| compound | space group | system | functional | remark | result |
|---|---|---|---|---|---|
| aluminum | Fm-3m | Ru_Al-O_i pair, 108 atoms in the defect-free supercell | PBEsol on rescaled r2SCAN geometries | not checked against measurements; takes r2SCAN's k-mesh correction, which is too large for this functional; may not be converged with the k-mesh | Eb of the most stable configuration found (Eb > 0 for attraction) 0.074 eV |
| Al(N(CH3)3) adsorbed on Cu(111) | - | - | rev-vdW-DF2 | - | closest Al(ads)–Cu(surf) contact 2.33 Å; r(Al–N) within the adsorbate 2.06 Å; longest C-N bond length in the adsorbate 1.49 Å |
| gaseous SiH2(C2H4) | - | name: (ethylene)dihydridosilicon | ωB97X-D3(BJ) | - | Hirshfeld partial charge on silicon 0.31 e; net Hirshfeld charge on each monatomic H ligand of the central Si -0.06 e; Hirshfeld charge of the ethene ligand -0.19 e |
| amorphous InGaZnO4 of low density (5.24 g/cm³) | - | O atom (bonded to 2 Ga and 1 Zn; 3.83 Å from the defect) at interstitial H (charge +1; as a hydroxyl; nearest metals Ga at 2.4 Å, Ga at 2.5 Å, Zn at 2.9 Å, Zn at 3.1 Å and Ga at 3.2 Å) | DFT (r2SCAN) | not checked against measurements; a learned potential made the glass; without the cell's charged background, about 0.2 eV higher per unit of positive charge; with the core hole its sign may differ | O 1s binding energy shift in the initial-state approximation, relative to the O mean in the pristine film 0.30 eV; change in the atom's initial-state O 1s binding energy on introducing the defect 0.20 eV |
| breaking of the Si-O bond in a cluster model of SiO2, Si(OH)3-OSi(OH)3, on reaction with HF in the aqueous phase | - | associative attack at 1 molar etchant, with 3 more water molecules included explicitly | ωB97M-V/SMD//B3LYP-D4 | this method missed its lab check | electronic energy ΔE of the product complex referenced to the free reactants -65.8 kJ/mol |
| gas-phase dissociative ionization e⁻ + SiI(OMe)3 → SiI(OMe)2⁺ + OCH3 + 2 e⁻ | - | - | r2SCAN-D4//ωB97X-D3(BJ) | not checked against measurements | thermodynamic threshold (T = 0 K) 11.40 eV |
| a-SiO2 slab with 4.1 surface OH per nm² | - | reaction RuCpEt(CO)2 → Ru(C5H5)Et(CO)* + CO (RuCpEt(CO)2 = dicarbonyl(cyclopentadienyl)(ethyl)ruthenium) at a full inhibitor layer of (dimethylamino)trimethylsilane (bound by SiMe3(NMe2) + H* → SiC3H9* + C2H7N; 2.8 per nm²), at a gas pressure of 10 Pa, in a 1.45 nm² simulation cell | transition-state theory on ωB97M-V//r2SCAN+rVV10 | not checked against measurements; from a constrained structure, not a true saddle; one patch of a glass that a learned potential made; the final products' energy is unknown; the slab has a lower form; with estimated vibrations | lg(r_net / s⁻¹) per site, competing pathways excluded, T = 150 °C -44.4; lg(r_net / s⁻¹) per site, competing pathways excluded, T = 250 °C -36.1; lg(r_net / s⁻¹) per site, competing pathways excluded, T = 350 °C -30.5 |
| the reaction CH3F* → CH3* + F* on Rh(111) | - | - | harmonic transition-state theory on r2SCAN+rVV10//rev-vdW-DF2 | the same calculation in rev-vdW-DF2 missed its lab check on barriers; only an estimate, as no saddle converged; the slab's lower magnetic state isn't used | log10 of the forward rate coefficient in s⁻¹ at 200 °C 2.8; log10 of the forward rate coefficient in s⁻¹ at 300 °C 4.3; log10 of the forward rate coefficient in s⁻¹ at 400 °C 5.3; log10 of the backward rate constant in site⁻¹ s⁻¹ at 300 °C and unit coverages -1.5; log10 of the reaction probability per incident gas molecule at 300 °C -7.1 |
| Mo adatom on pristine freestanding monolayer h-BN | - | at its final position after adsorption | r2SCAN+rVV10 | this method missed its lab check | atom-to-midplane distance of the sheet 3.03 Å |
| protonolysis channel of the gas-phase TiBr4 + HN(CH3)2 reaction leading to Ti(N(CH3)2)Br3 + HBr | - | - | PW6B95-D3(BJ)//ωB97X-D3(BJ) | the same calculation in ωB97M-V missed its lab check on transition metals' reaction enthalpies | enthalpy of reaction at 298 K 30.8 kJ/mol |
| clean (0001) surface of ruthenium | - | reaction HfCpCl3 → Hf(C5H5)Cl2* + Cl* (HfCpCl3 = trichloro(cyclopentadienyl)hafnium) at a full inhibitor layer of bis(dimethylamino)dimethylsilane (bound by SiMe2(NMe2)2 → SiC6H17N2* + ½ H2; 1.9 per nm²), at a gas pressure of 10 Pa, in a 1.57 nm² simulation cell | transition-state theory on rev-vdW-DF2//r2SCAN+rVV10 | not checked against measurements; from a constrained structure, not a true saddle; the inhibitors move aside, over an unknown barrier; the top may be a constrained point on the way into the layer; with estimated vibrations | lg(r_net / s⁻¹) per site, competing pathways excluded, T = 150 °C -10.7; lg(r_net / s⁻¹) per site, competing pathways excluded, T = 250 °C -9.0; lg(r_net / s⁻¹) per site, competing pathways excluded, T = 350 °C -8.1 |
| gas-phase reaction Mo(OtBu)5 → Mo(OH)(OtBu)4 + Me2C=CH2 | - | - | PBE0-D3(BJ) | not checked against measurements | reaction enthalpy at 298 K 57.2 kJ/mol; reaction entropy at 298 K and 1 bar 199 J/(mol K) |
| alpha-alumina | - | P interstitial defect (P_i), +3 charge state, 1 × 10²⁰ defects per cm³, excluding phonon scattering by free carriers | PBEsol (partly with r2SCAN force constants) + T-matrix and Boltzmann transport | the same calculation in r2SCAN missed its lab check on dopants that give free carriers; the defect's scattering is probably a little low | mode-averaged phonon-defect scattering rate at ν = 2 THz 1.7 ns⁻¹; mode-averaged phonon-defect scattering rate at ν = 3 THz 10 ns⁻¹; mode-averaged phonon-defect scattering rate at ν = 4 THz 45 ns⁻¹; mode-averaged phonon-defect scattering rate at ν = 6 THz 400 ns⁻¹; mode-averaged phonon-defect scattering rate at ν = 8 THz 310 ns⁻¹; mode-averaged phonon-defect scattering rate at ν = 12 THz 270 ns⁻¹ |
| ZnS in the B4 (wurtzite) structure | - | at its own relaxed lattice constants | DFT (PBEsol) | not checked against measurements | electromechanical coupling coefficient k_t² 0.2 % |
| zinc-blende GeSi | - | H interstitial defect (H_i) | r2SCAN with HSE06 band edges | such peaks were too low in GaN | photoluminescence peak energy for radiative recombination of a valence-band hole with the defect in charge state 0 0.70 eV |
| WC | P-6m2 | Ni migration by the vacancy mechanism, on W's site, paired with a vacancy of W, rich limits set by the pure elements or spontaneous vacancies, ignoring other compounds | optB86b-vdW on r2SCAN geometries | the same calculation in r2SCAN missed its lab check; diffusion in real samples may be far faster | diffusion activation energy at the equilibrium vacancy concentration under W-rich conditions 9.45 eV; diffusion activation energy at the equilibrium vacancy concentration under C-rich conditions 8.96 eV |